Simulation summary

tetragonal Sr₄AsBiO [I4mm] (lattice fixed to that of Sr₄PBiO) was studied in GGA-PBEsol (remark: without LO-TO splitting), where its top zone-centre optical mode equals 317 cm^-1. hexagonal Ta₄Ni₃ [P6/mmm] was studied in EAM (force field), where its shear modulus (VRH average) equals 39.93 GPa, its Young's modulus (Voigt–Reuss–Hill average) equals 109.8 GPa, its second-order elastic constant C11 equals 239.8 GPa, its second-order elastic constant C12 equals 120.9 GPa, its second-order elastic constant C13 equals 76.23 GPa and its second-order elastic constant C33 equals 292.2 GPa. Within AM05, NaCd2AlS4 [I-42m] is found to have a CBM effective mass of 0.21 m_0. Within HSE, monoclinic CsMg₂Cl₅ [C2] is found to have an E_form of -2.01 eV per atom. Within HSE06+D3(BJ), trigonal ordered ReS₁.₂₅Se₀.₇₅ [P3m1] is found to have a bulk modulus B of 45 GPa. rhombohedral Ca₄N₂HI [R3̄m] was studied in r²SCAN, where its ε(0) equals 15.1. Within r²SCAN, monoclinic Pb₃S₂Se [C2/c] (-0.8% equibiaxial strain in (001)) is found to have a lattice parameter a of 7.337 Å, a b-axis length of 12.73 Å, a cell parameter along the c axis of 7.449 Å, a density of 7.730 g cm⁻³, a mean nearest-neighbour distance of 2.978 Å and a d_min(S–first shell) of 2.950 Å. hexagonal thallium [P6₃/mmc] was studied in BLYP, where its electronic DOS in a window of about ±0.2 eV centered on the Fermi energy equals 0.556 states/eV per atom and its ⟨vF⟩ equals 8.599 10⁵ m/s. Within r²SCAN, monoclinic AuAsTe₄ [C2/m] (pressurized to 1.5 GPa) is found to have a lowest zone-center optical phonon frequency (negative if imaginary) of 36.23 cm^-1. Within WC, cubic SrPdCd₄ [F4̄3m] is found to have a V/N of 21.2 Å³/atom. Within r²SCAN, Ga5N4As [Imm2] (remark: without LO-TO splitting) is found to have a top zone-centre optical mode of 653 cm^-1. MgY3O [Pm-3m] was studied in LDA, where its V/N equals 21.1 Å³/atom. In the lab, TaAl (phase not stated) shows a resistivity of 27 μΩ cm. Within r²SCAN, hexagonal TaAl [P6₃/mmc] is found to have an ab-plane electron-phonon resistivity at 300 K of 11.10 micro-ohm cm, a phonon-limited resistivity along the c axis at 300 K of 29.18 micro-ohm cm, an electron-phonon coupling parameter of 0.414 and an electron mean free path at 300 K of 10.07 nm. Rb2CaCl2Br2 [I4/mmm] was studied in GGA-PBEsol, where its direction-averaged hole mass mh (harmonic mean) equals 2.079 m_0, its shear modulus (VRH average) equals 8.80 GPa, its Young's modulus (Voigt–Reuss–Hill average) equals 22.85 GPa, its second-order elastic constant C11 equals 45.43 GPa and its second-order elastic constant C12 equals 6.85 GPa. Within HSE, tetragonal BeZnSnSiAs₄ [I4̄] is found to have a computed band-gap energy of 1.32 eV. cubic VRhSn [F4̄3m] was studied in PET-MAD-S 1.6+D3(BJ) (machine-learned potential), where its V/N equals 17.9 Å³/atom. Within WC, rhombohedral In₄AlN₂As₃ [R3m] is found to have an electronic DOS in a window of about ±0.2 eV centered on the Fermi energy of 0.118 states/eV per atom. Within LDA, rhombohedral LuCoH₆ [R3̄m] is found to have a bulk modulus B of 101 GPa. Within vdW-DF, LaRh2B2C [I4/mmm] is found to have an electronic DOS in a window of about ±0.2 eV centered on the Fermi energy of 0.355 states/eV per atom. monoclinic VCdBr₄ [C2/m] was studied in HSE06+D3(BJ), where its V/N equals 26.2 Å³/atom. Within HSE, trigonal silver dicyanamide is found to have a computed lowest direct bandgap of 4.696 eV. Within HSE, monoclinic CsO₃Cl [P2₁/m] is found to have a computed band-gap energy of 7.37 eV. Within GGA-PBEsol, monoclinic ordered Mg₀.₅Hg₀.₅S [Cm] is found to have an aggregate shear-wave velocity VS of 1.822 km s⁻¹ and a Debye temperature from elastic wave velocities of 212.5 K. Within GGA-PBEsol, tetragonal YPdMgGe₂ [I4̄m2] is found to have a lowest zone-center optical phonon frequency (negative if imaginary) of 92.87 cm^-1. Within GGA-PBEsol, tetragonal BaMgSF₂ [P4mm] is found to have a lowest zone-center optical phonon frequency (negative if imaginary) of 124.8 cm^-1, an average κL at 300 K of 3.371 W/mK, a κ_lat ⊥ c at 300 K of 3.887 W/mK, a c-axis κ_lat at 300 K of 2.337 W/mK, an orientation-averaged phonon thermal conductivity at 300 K for isotopically pure material of 3.380 W/mK and a relative permittivity εr (electronic contribution, averaged over directions) of 3.532. Within HSE, ScNb2Si [P4/mmm] is found to have a lowest zone-center optical phonon frequency (negative if imaginary) of 145.3 cm^-1. Within HISS, tetragonal nickel disilicide [I4/mcm] is found to have a computed band-gap energy of 0.00 eV. Within MACE-MPA-0 (machine-learned potential), rhombohedral Mg₂Cu₃Si [R3̄m] is found to have a second-order elastic constant C44 of 49.86 GPa, a Poisson's ratio (Voigt–Reuss–Hill average) of 0.259, a longitudinal sound speed in the polycrystalline material of 5.756 km s⁻¹, an aggregate shear-wave velocity VS of 3.281 km s⁻¹ and a Debye temperature from elastic wave velocities of 445.7 K. Within r²SCAN, BiCuSeO [P4/nmm] (+0.75% biaxial strain in the (001) plane) is found to have a lowest zone-center optical phonon frequency (negative if imaginary) of 33.52 cm^-1. rhombohedral chromium silicon telluride [R3̄] was studied in rVV10, where its V/N equals 28.4 Å³/atom. η-Ti₃N₂ [R3̄m] (pressurized to 4.5 GPa) was studied in HSE, where its lowest zone-center optical phonon frequency (negative if imaginary) equals 170.2 cm^-1. Within SCAN+rVV10, CaCdO2 [Pnma] is found to have a V/N of 13.6 Å³/atom.